Calculated properties

compound  case  method  remark  result
α-cristobalite SiO$_2$(101) surface with 4.9 single silanol groups/nm²  reaction Ga-O-H* + SiH3(NiPr2) → Ga-O-SiH3* + HNiPr2 (next cycle's ligand exchange; following O-H* + GaMe3 → O-GaMe2* + CH4 and then O-GaMe2* + H2O → O-GaMe(OH)* + CH4 and then O-GaMe(OH)* + H2O → O-Ga(OH)2* + CH4; the grafted Ga is bonded to one O and one OH of the surface), cell area 1.63 nm²  r2SCAN+rVV10  this method missed its lab check on barriers; a barrierless path may exist; the reference surface relaxed to a lower form; the starting fragment isn't quite the equation's  activation barrier (from an intermediate) 0.78 eV; transition-state energy (relative to the separated reactants) -0.29 eV; reverse barrier (from the adsorbed products) 0.71 eV; overall barrier (largest rise from any state to a later one, desorption included) 0.78 eV
Ge(111) surface with each topmost Ge atom bonded to one H atom  etch step (*Ge)GeH2(OH) → *GeH + GeH(OH)(g) (GeH(OH) leaving), cell area 1.25 nm²  rev-vdW-DF2//r2SCAN+rVV10  r2SCAN+rVV10 missed its lab check on barriers  activation barrier 1.44 eV; overall barrier (largest rise from any state to a later one, desorption included) 1.44 eV